Calculated properties

formula  symmetry  functional  result
Y2VO4(AsO4)  I-4m2  r2SCAN meta-GGA  lattice thermal conductivity in its best direction at 300 K by the Boltzmann equation in r2SCAN 11.84 W/(m K)
Cd2Ga4SiP4S4  P-4  r2SCAN meta-GGA  shear modulus 36 GPa; Young's modulus 91 GPa